First-principles data

When Cs2Pd5Se6 in R-3m (element: Pd) is calculated with r²SCAN, the mean screening shift of the Pd 3d5/2 core level is 0.64 eV.

When KPd2Se3 in P-3m1, no. 164 (element: Pd) is calculated with r²SCAN, the mean screening shift of the Pd 3d5/2 core level is 1.12 eV.